formula; symmetry; functional; remark; formation energy [eV per atom]
monoclinic AsGaP2Se6; P2_1, #4; rev-vdW-DF2; -; -0.1
orthorhombic HfNbSi4Ti2; Pmmm, #47; PBE; doubtful: it includes the strain energy of another functional's geometry; -0.4